Calculated properties

crystal  symmetry  system  theory  remark  result  expt.
Hf2CSn  No. 160  -  r²SCAN  -  density of states within about 0.4 eV of the Fermi energy 0.311 states/eV per atom  -
MgCo6SbAs3  No. 187  neutral magnesium-on-cobalt antisite (Mg_Co) (4-fold site), 33 atoms per supercell, pure elements as reference  MACE-MPA-0 (machine-learned potential)  -  formation enthalpy 0.87 eV  -
Sr2CoReO6  No. 14  neutral cobalt-on-strontium antisite (Co_Sr), 40 atoms per supercell, pure elements as reference  r²SCAN  not the ground state; doubtful  formation enthalpy 5.86 eV  -
BaAgP(11-20)  No. 194  film thickness 4.4 Å  r²SCAN  -  surface energy σ 0.74 J/m2  -
Hf3Au5  No. 123  neutral gold vacancy (V_Au) (site 3 of 3), 32-atom supercell  r2SCAN-L  -  density of states within about 0.4 eV of the Fermi energy 0.555 states/eV per atom  -
BaBi2O4  No. 166  two-dimensional (2D) nanosheet, 2-layer  GGA-PBEsol  -  electron affinity (EA) 2.12 eV  -
Pd2AuIn2(1 0 0)  No. 127  film thickness 11.1 Å  MACE-MPA-0 (machine-learned potential)  -  surface energy σ 0.99 J/m2  -
TaMoS4  No. 160  neutral interstitial hydrogen (H_i), 24-atom supercell  rev-vdW-DF2  -  density of states within about 0.4 eV of the Fermi energy 0.247 states/eV per atom  -
Cs2PtCl4  No. 123  neutral chlorine vacancy (V_Cl), 28-atom supercell  r2SCAN+rVV10  -  calculated maximum bandgap in the neighbourhood of the Fermi energy 1.504 eV; calculated HOMO-LUMO gap 1.504 eV  -
SrAg3Ga2  No. 191  neutral native strontium interstitial (Sr_i), 36-atom supercell  r²SCAN  -  largest atomic shift in the host crystal 1.004 Å  -
YSc2Al6  No. 191  -  GGA-PBEsol  -  B0 84 GPa  -
wurtzite-stannite Cu2ZnGeS4  -  iron-on-copper substitution (Fe_Cu), 1 out of 8  HSE06  -  calculated maximum bandgap in the neighbourhood of the Fermi energy 0.999 eV; calculated HOMO-LUMO gap 0.999 eV; M_tot per cell 3 μB; highest spin magnetic moment among all atomic sites 2.781 μB  undoped Cu2ZnGeS4 (orthorhombic, Pmn21): band gap 2.0 eV
In6Ga2As7Sb  Cm  Ge substituting for In (site 2 of 6), 1 in 18  r2SCAN+rVV10+SOC  doubtful: it includes the strain energy of another functional's geometry  energy of substitution 1.23 eV  -
Ca2CrTaO6  No. 12  -  HSE06  not the ground state  calculated maximum bandgap in the neighbourhood of the Fermi energy 3.844 eV; calculated HOMO-LUMO gap 3.844 eV; highest spin magnetic moment among all atomic sites 2.817 μB  -
BaSr3Ni2O8  No. 38  -  PBEsol+DMFT  -  long-time d-shell moment in the paramagnet (maximum over sites) 0.102 μB; max. instantaneous d moment 1.208 μB  -
Pb2HgF6(0 0 1)  No. 71  film thickness 12.2 Å  HSE06  -  calculated smallest direct gap 4.507 eV  -